Q: What does ωB97X-D3(BJ) give for gaseous VS⁻ (triplet, anion of: vanadium monosulfide) (remark: a ground state's spin is unsure)?
A: The V partial atomic charge (Hirshfeld) is -0.37 e, the S partial atomic charge (Hirshfeld) is -0.63 e, the Hirshfeld spin density on V is 2.16 and the Hirshfeld spin density on S is -0.16.

Task: estimate the ωB97X-D3(BJ) result for gaseous V(O)Me2⁻ (triplet, anion of: dimethyloxovanadium).
Answer: V partial atomic charge (Hirshfeld) 0.25 e, O partial atomic charge (Hirshfeld) -0.52 e, Hirshfeld fragment charge per coordinated methyl group -0.37 e, Hirshfeld spin density on V 2.01, Hirshfeld spin density on O -0.08 and Hirshfeld spin population on each methyl ligand 0.03